| formula | symmetry | method | mean distance from the Nb site to its 2 nearest neighbours [Å] |
|---|---|---|---|
| NbCuBr2F | P2/m | r²SCAN | 2.050 |